Calculated properties

DFT (PBEsol) predicts that trigonal Rb2NaTa3O9 [P-3m1] (lattice parameters set to K2NaTa3O9 values) has an elastic stiffness constant C33 of 352.2 GPa, an elastic stiffness constant C44 of 160.0 GPa, an isotropic Poisson ratio (VRH) of 0.252, a longitudinal sound velocity v_l (polycrystalline) of 7.139 km/s, a polycrystalline transverse sound velocity of 4.109 km/s and a Debye temperature derived from elastic moduli of 584.2 K.